DFT results

uncovered (111) face of copper, C atom (bonded to 3 H and C; one of 3 alike) of intact adsorbed tBuCOOH, coverage 1.14 per nm² by PBEsol ΔSCF on r2SCAN+rVV10 geometries (remark: its lab check passed, but had no case like this; the hole is probably overscreened in this small cell) → C 1s core-electron binding energy (CEBE) from E$_F$ on a scale anchored to one measured line 284.99 eV
gas-phase reaction AlMe2(iPr) → AlMe2 + iPr by a collision-limit estimate on ωB97M(2)//PBE0-D3(BJ) (remark: not checked against measurements) → maximum possible log10 k∞ at 200 °C, k∞ in s⁻¹ -15.1, maximum possible log10 k∞ at 300 °C, k∞ in s⁻¹ -9.2, maximum possible log10 k∞ at 400 °C, k∞ in s⁻¹ -5.1
zinc blende Al0.67Sc0.33N with Lu on 2.08% of the cation sites, stress-free, one quasi-random Al31Sc16LuN48 cell by r2SCAN (remark: not checked against measurements) → a-axis lattice constant 4.553 Å
Au [Fm-3m], Bi on Au's site at the coherent twin boundary on (111), relative to its site in the bulk by PBEsol on rescaled r2SCAN geometries (VASP) (remark: not checked against measurements) → site energy ΔE in a hexagonal (ABA) stacking environment, 0.0 Å from the central plane of the planar defect -0.088 eV, E$_{seg}$ (cubic stacking, 2.4 Å from the fault midplane) -0.061 eV
Al_Hf + V_O complex at the (010)-plane 180° domain wall in Pca2₁ orthorhombic Hf$_{0.5}$Zr$_{0.5}$O$_2$, with the tetragonal pattern kept and the polar layers in register, cations ordered in planes that alternate along c, charge +1, defect at (0, 0, 0) and (0.25, -0.25, -0.25) of the non-polar parent's cell, 3-fold O site, one defect per 53 Å² of wall by LDA on r2SCAN+rVV10 geometries (remark: not checked against measurements; the wall slides freely from some places; the wall is held partway through a step, so it depends on the defects' spacing; uncorrected for its images' field, which can attract the wall) → defect-to-DW binding energy (positive means attraction) 0.265 eV
melt-quenched amorphous InGaZnO$_4$ (quench rate 3 K/ps), O atom (bonded to 2 In and 1 Ga; to 2 In, 1 Ga and 1 Zn without the defect; 2.42 Å from the defect) at an O vacancy holding one H (charge -1; as H on metal; the missing O was bonded to 3 In; nearest metals In at 1.6 Å, In at 2.1 Å, In at 2.2 Å, Ga at 2.9 Å and Ga at 3.5 Å) by LAK on r2SCAN geometries (remark: such values missed their lab check; a learned potential made the glass; metals trap two of the electrons, and in HSE06 such forms are almost never as stable as charge +1) → C_Q (e²qQ/h) of ¹⁷O 3.34 MHz
elementary step cyclo[C(CHCH$_3$)CHCHCHCH]* + O* -> cyclo[C(CHCH$_2$)CHCHCHCH]* + OH* on the Rh(211) surface by harmonic transition-state theory on rev-vdW-DF2 (remark: this method missed its lab check on barriers) → log₁₀(k$_1$/s⁻¹), forward step, per site with θ = 1 for each adsorbed reactant, T = 200 °C 1.5, log₁₀(k$_1$/s⁻¹), forward step, per site with θ = 1 for each adsorbed reactant, T = 300 °C 3.4, log₁₀(k$_1$/s⁻¹), forward step, per site with θ = 1 for each adsorbed reactant, T = 400 °C 4.7, log10 of the reverse rate constant in s⁻¹ at 300 °C, per site at unit coverages -0.6
random bcc Mo0.667Re0.333 alloy by r2SCAN → lattice parameter (a) 3.131 Å, average Mo-Mo bond length, d$_{avg}$ 2.709 Å, average Mo-Re bond length, d$_{avg}$ 2.711 Å, average Re-Re bond length, d$_{avg}$ 2.722 Å
O-precovered Ru(0001) (0.25 ML, hcp sites, 2×2), C atom (bonded to 3 H and Al) of intact adsorbed AlMe3, coverage 0.99 per nm² by PBEsol ΔSCF on r2SCAN+rVV10 geometries (remark: not checked against measurements; partly dissociated, with a bond stretched by over 18%; at best metastable, as a reacted form is lower) → C 1s CLS (reference: C bonded to 3 H and Al in TMAl gas, WF of the adsorbate-free surface added) -0.80 eV
gas-phase reaction Al(CH3)ClI → AlI + CH3Cl by transition-state theory on ωB97M-V//PBE0-D3(BJ) with Lindemann falloff (remark: this method missed its lab check on main-group rates; the program warned about an electronic state) → log10 k(T, p) in s⁻¹ for T = 300 °C, p = 100 Pa, bath gas N$_2$ -25.8
interstitial H near the interface of amorphous HfO2 on amorphous InGaZnO4, 5.2 Å into the amorphous HfO2 from interface 1, bonded to 1 O at charge +1, bonded to 2 Hf at charge -1 by r2SCAN (remark: one site in one model; one charge is only metastable; not converged with the cell's size; the same calculation in HSE06 missed its lab check) → thermodynamic transition level ε(+1/-1) relative to the valence band maximum of amorphous InGaZnO$_4$ 3.24 eV
outward diffusion of S at the Ir(111) surface, 1.7 S atoms/nm², from its most stable site up to 2.15 Å deep to that on the surface by r2SCAN+rVV10 + harmonic transition-state theory on rescaled rev-vdW-DF2 geometries and vibrations (remark: not checked against measurements; metastable, as a structure with a displaced host atom lies lower) → log₁₀(k/s⁻¹) at 200 °C 12.7, log₁₀(k/s⁻¹) at 300 °C 12.8, log₁₀(k/s⁻¹) at 400 °C 12.8
Mo1 Ni3 [Pmmn], (010) top surface, current in that plane and perpendicular to [100], single crystal with fully diffuse surfaces, with the a axis shorter than b by r2SCAN + a Boltzmann size-effect model (remark: not checked against measurements; its bulk resistivity comes from a calculation that missed its lab check) → ρ(295 K) of a square wire, w = h = 5 nm 142 uOhm cm, ρ(295 K) of a square wire, w = h = 10 nm 97.2 uOhm cm, ρ(295 K) of a square wire, w = h = 20 nm 75.8 uOhm cm
In4 Sr1 [I4/mmm], r2SCAN structure by LAK + Boltzmann transport with a constant mean free path (remark: not checked against measurements) → three-axis average of the transverse orbital MR at a field-mean free path product of 100 T nm 5.4 %, three-axis average of the transverse orbital MR at a field-mean free path product of 1000 T nm 90 %, longitudinal orbital magnetoresistance Δρ/ρ at Bℓ = 100 T nm, averaged over three axes 3.2 %, longitudinal orbital magnetoresistance Δρ/ρ at Bℓ = 1000 T nm, averaged over three axes 38 %
gas-phase dissociative electron attachment e⁻ + SiMe2(OMe)2 → SiMe(OMe)2⁻ + CH3 by B2GP-PLYP-D3(BJ)//ωB97X-D3(BJ) (remark: not checked against measurements) → 0 K thermochemical limit for the reaction 2.95 eV
MoOI$_3$ adsorbate on the Si termination of hexagonal MoSi$_2$(10-11) by rev-vdW-DF2 (remark: the surface itself rearranges) → d(Mo–O) in the adsorbate 2.03 Å